Computed values

We ran r2SCAN on YIn(BO3)2 (R-3, rhombohedral) and found that its magnetization M is 0.00 μB/atom.
When Zn2InN (Pmc2_1, orthorhombic) is calculated with r2SCAN, the calculated density is 7.04 g cm⁻³, the energy relative to competing phases is 51 meV/atom, the cohesive energy (E_coh) is 2.53 eV/atom and the DOS at the Fermi level is 0.16 per eV per atom.
When ZrTi2O5 (P2_1/c, monoclinic) is calculated with r2SCAN+U, the calculated density is 4.96 g cm⁻³ and the energy relative to competing phases is 26 meV/atom.
We ran r2SCAN+U on Na9Fe4Mo5O24(PO4) (R3m, rhombohedral) and found that its maximum magnetic moment on an individual atom is 3.78 μB, its magnetization is 0.00 T and its E(lowest non-FM order) − E(FM) is -213 meV per magnetic atom.
We ran r2SCAN on Ba2ReO3N (I4mm, tetragonal) and found that its formation energy is -1.97 eV/atom.
We ran r2SCAN+rVV10 on CuMoTe2S6 (P1, triclinic) and found that its formation energy is -0.31 eV/atom.
When the ZrReSi(112) surface (Pnma, orthorhombic) is calculated with r2SCAN (remark: perhaps lowered by a distortion), the surface formation energy is 2.10 J m-2.
When NaThFe4Si4 (P4/mmm, tetragonal) is calculated with r2SCAN, the calculated density is 6.13 g cm⁻³, the cohesive energy (E_coh) is 4.70 eV/atom and the DOS at the Fermi level is 0.408 per eV per atom.